Computed values

At the PET-MAD, in a cluster expansion on structures that the potential relaxed and DFT didn't level, Ga₂CuRh (#67) (pair: Cu Ga) shows an order–disorder temperature TOD from a cluster expansion (CE) of ML-potential energies of 2380 K, an antisite concentration at 1000 K from a cluster expansion fitted to a machine-learned potential of 1.9 % and an E_ord (MLIP-CE) of 94 meV atom⁻¹. At the PET-MAD, in a cluster expansion on structures that the potential relaxed and DFT didn't level, Ti2NbSn (Cmcm) (pair: Nb Ti) shows an order–disorder temperature TOD from a cluster expansion (CE) of ML-potential energies of 1260 K, a temperature at which the structure becomes fully disordered in a cluster expansion trained on machine-learning potential energies of 1280 K, an antisite concentration at 1000 K from a cluster expansion fitted to a machine-learned potential of 7.1 % and an E_ord (MLIP-CE) of 49 meV atom⁻¹. At the PET-MAD, in a cluster expansion on structures that the potential relaxed and DFT didn't level, BiZrSc (#139) (pair: Sc Zr) shows an order–disorder temperature TOD from a cluster expansion (CE) of ML-potential energies of 2060 K, an antisite concentration at 1000 K from a cluster expansion fitted to a machine-learned potential of 5.2 % and an E_ord (MLIP-CE) of 81 meV atom⁻¹.